r²SCAN+rVV10 gives Cs3S8TlW2 [P-3m1, #164] a NN W–S separation of 2.16 Å, a NN Tl–S separation of 3.03 Å and a NN Cs–S separation of 3.50 Å.
r2SCAN gives FeGaPt2 [P4/mmm, #123] a NN Pt–Fe separation of 2.70 Å and a NN Pt–Ga separation of 2.70 Å.
r²SCAN+U predicts that MgFe2O2(BO3) [Pbam] has a NN B–O separation of 1.37 Å, a NN Mg–O separation of 1.98 Å and a NN Fe–O separation of 2.00 Å.
r2SCAN predicts that K4PdO4 [I4/m] has a NN Pd–O separation of 1.95 Å and a NN K–O separation of 2.57 Å.